{"formula": "gaseous Si(SiH3)Cl", "case": "name: chloro(silyl)silicon", "xc": "binary-encounter-Bethe (BEB) theory on G0W0 levels//ωB97X-D3(BJ)", "remark": "not checked against measurements", "total electron-impact ionization cross section at 10 eV [Å²]": 0.359, "total electron-impact ionization cross section at 12 eV [Å²]": 0.908, "total electron-impact ionization cross section at 15 eV [Å²]": 2.81, "total electron-impact ionization cross section at 20 eV [Å²]": 5.99, "total electron-impact ionization cross section at 30 eV [Å²]": 9.84, "total electron-impact ionization cross section at 50 eV [Å²]": 12.1}
{"formula": "gaseous FeH2(CO)4", "case": "name: tetracarbonyldihydridoiron", "xc": "binary-encounter-Bethe (BEB) theory on G0W0 levels//ωB97X-D3(BJ)", "remark": "not checked against measurements", "total electron-impact ionization cross section at 10 eV [Å²]": 0.0779, "total electron-impact ionization cross section at 12 eV [Å²]": 0.509, "total electron-impact ionization cross section at 15 eV [Å²]": 1.36, "total electron-impact ionization cross section at 20 eV [Å²]": 3.93, "total electron-impact ionization cross section at 30 eV [Å²]": 8.96, "total electron-impact ionization cross section at 50 eV [Å²]": 13.9}
{"formula": "gaseous S(OH)(OiPr)", "case": "name: hydroxo(isopropoxo)sulfur", "xc": "binary-encounter-Bethe (BEB) theory on G0W0 levels//ωB97X-D3(BJ)", "remark": "not checked against measurements", "total electron-impact ionization cross section at 10 eV [Å²]": 0.192, "total electron-impact ionization cross section at 12 eV [Å²]": 0.626, "total electron-impact ionization cross section at 15 eV [Å²]": 1.96, "total electron-impact ionization cross section at 20 eV [Å²]": 5.26, "total electron-impact ionization cross section at 30 eV [Å²]": 10.3, "total electron-impact ionization cross section at 50 eV [Å²]": 14.7}
{"formula": "gaseous ZnH(SiMe3)", "case": "name: hydrido(trimethylsilyl)zinc", "xc": "binary-encounter-Bethe (BEB) theory on G0W0 levels//ωB97X-D3(BJ)", "remark": "not checked against measurements", "total electron-impact ionization cross section at 10 eV [Å²]": 0.309, "total electron-impact ionization cross section at 12 eV [Å²]": 1.08, "total electron-impact ionization cross section at 15 eV [Å²]": 3.00, "total electron-impact ionization cross section at 20 eV [Å²]": 7.06, "total electron-impact ionization cross section at 30 eV [Å²]": 12.5, "total electron-impact ionization cross section at 50 eV [Å²]": 16.4}
{"formula": "gaseous cod", "case": "name: 1,5-cyclooctadiene", "xc": "binary-encounter-Bethe (BEB) theory on G0W0 levels//ωB97X-D3(BJ)", "remark": "not checked against measurements", "total electron-impact ionization cross section at 10 eV [Å²]": 0.251, "total electron-impact ionization cross section at 12 eV [Å²]": 1.03, "total electron-impact ionization cross section at 15 eV [Å²]": 3.23, "total electron-impact ionization cross section at 20 eV [Å²]": 7.95, "total electron-impact ionization cross section at 30 eV [Å²]": 14.8, "total electron-impact ionization cross section at 50 eV [Å²]": 20.3}
{"formula": "gaseous FeMe2", "case": "name: dimethyliron", "xc": "binary-encounter-Bethe (BEB) theory on G0W0 levels//ωB97X-D3(BJ)", "remark": "not checked against measurements", "total electron-impact ionization cross section at 10 eV [Å²]": 0.165, "total electron-impact ionization cross section at 12 eV [Å²]": 0.661, "total electron-impact ionization cross section at 15 eV [Å²]": 1.92, "total electron-impact ionization cross section at 20 eV [Å²]": 4.27, "total electron-impact ionization cross section at 30 eV [Å²]": 7.44, "total electron-impact ionization cross section at 50 eV [Å²]": 9.94}
{"formula": "gaseous Ti(vinyl)(NMe2)3", "case": "name: tris(dimethylamido)(vinyl)titanium", "xc": "binary-encounter-Bethe (BEB) theory on G0W0 levels//ωB97X-D3(BJ)", "remark": "not checked against measurements", "total electron-impact ionization cross section at 10 eV [Å²]": 1.09, "total electron-impact ionization cross section at 12 eV [Å²]": 2.92, "total electron-impact ionization cross section at 15 eV [Å²]": 6.55, "total electron-impact ionization cross section at 20 eV [Å²]": 14.6, "total electron-impact ionization cross section at 30 eV [Å²]": 25.9, "total electron-impact ionization cross section at 50 eV [Å²]": 34.8}
{"formula": "gaseous Ru(CO)5", "case": "name: pentacarbonylruthenium", "xc": "binary-encounter-Bethe (BEB) theory on G0W0 levels//ωB97X-D3(BJ)", "remark": "not checked against measurements", "total electron-impact ionization cross section at 10 eV [Å²]": 0.431, "total electron-impact ionization cross section at 12 eV [Å²]": 1.23, "total electron-impact ionization cross section at 15 eV [Å²]": 2.41, "total electron-impact ionization cross section at 20 eV [Å²]": 5.83, "total electron-impact ionization cross section at 30 eV [Å²]": 12.1, "total electron-impact ionization cross section at 50 eV [Å²]": 18.0}
{"formula": "gaseous Si(nBu)Cl2", "case": "name: butyldichlorosilicon", "xc": "binary-encounter-Bethe (BEB) theory on G0W0 levels//ωB97X-D3(BJ)", "remark": "not checked against measurements", "total electron-impact ionization cross section at 10 eV [Å²]": 0.188, "total electron-impact ionization cross section at 12 eV [Å²]": 0.525, "total electron-impact ionization cross section at 15 eV [Å²]": 2.93, "total electron-impact ionization cross section at 20 eV [Å²]": 8.11, "total electron-impact ionization cross section at 30 eV [Å²]": 15.3, "total electron-impact ionization cross section at 50 eV [Å²]": 20.8}
{"formula": "gaseous AsH2(vinyl)", "case": "name: vinylarsine", "xc": "binary-encounter-Bethe (BEB) theory on G0W0 levels//ωB97X-D3(BJ)", "remark": "not checked against measurements", "total electron-impact ionization cross section at 10 eV [Å²]": 0.0312, "total electron-impact ionization cross section at 12 eV [Å²]": 0.635, "total electron-impact ionization cross section at 15 eV [Å²]": 2.06, "total electron-impact ionization cross section at 20 eV [Å²]": 4.46, "total electron-impact ionization cross section at 30 eV [Å²]": 7.74, "total electron-impact ionization cross section at 50 eV [Å²]": 9.96}
{"formula": "gaseous AuCl(CNMe)", "case": "name: chloro(methyl isocyanide)gold", "xc": "binary-encounter-Bethe (BEB) theory on G0W0 levels//ωB97X-D3(BJ)", "remark": "not checked against measurements", "total electron-impact ionization cross section at 10 eV [Å²]": 0.154, "total electron-impact ionization cross section at 12 eV [Å²]": 1.13, "total electron-impact ionization cross section at 15 eV [Å²]": 3.36, "total electron-impact ionization cross section at 20 eV [Å²]": 6.93, "total electron-impact ionization cross section at 30 eV [Å²]": 12.0, "total electron-impact ionization cross section at 50 eV [Å²]": 16.1}
{"formula": "gaseous Co(SiH3)(CO)", "case": "name: carbonyl(silyl)cobalt", "xc": "binary-encounter-Bethe (BEB) theory on G0W0 levels//ωB97X-D3(BJ)", "remark": "not checked against measurements", "total electron-impact ionization cross section at 10 eV [Å²]": 0.395, "total electron-impact ionization cross section at 12 eV [Å²]": 1.27, "total electron-impact ionization cross section at 15 eV [Å²]": 2.84, "total electron-impact ionization cross section at 20 eV [Å²]": 5.20, "total electron-impact ionization cross section at 30 eV [Å²]": 8.57, "total electron-impact ionization cross section at 50 eV [Å²]": 11.2}